[PET-OMat-S (machine-learned potential)] Ga2SSe2 (No. 44): ΔHf = -0.61 eV atom⁻¹
[DFT-r2SCAN] ordered PbSe0.5Te0.5 (No. 187): theoretical density = 6.511 g cm⁻³, avg. NN distance rNN = 3.069 Å, lattice parameter along the a axis = 5.386 Å, lattice parameter c = 18.91 Å, average of the 4 shortest interatomic distances from the Pb site = 3.101 Å
[DFT-HSE06] Bi3Sr6IBr2 (No. 12): ΔHf = -1.49 eV atom⁻¹
[PET-MAD-S 1.6 (machine-learned potential)] Zr2GeTiO8 (No. 82): V/N = 10.6 Å^3/atom
[DFT-HSE06] VFeSb (P63/mmc): mean density of states in a window of roughly ±0.2 eV centred on EF = 0.437 states/eV per atom
[rVV10] Al2Ba2Se5 (No. 164): calculated lowest direct band-gap energy E_dir = 1.461 eV
[r2SCAN+rVV10] Ge3Sb2Se2Te4 (No. 160): ΔHf = -0.09 eV atom⁻¹
[PBEsol+SOC] YPd2Sn (Fm-3m), at 10 GPa: mean density of states in a window of roughly ±0.2 eV centred on EF = 0.501 states/eV per atom, mean carrier speed at the Fermi energy = 4.951 10⁵ m/s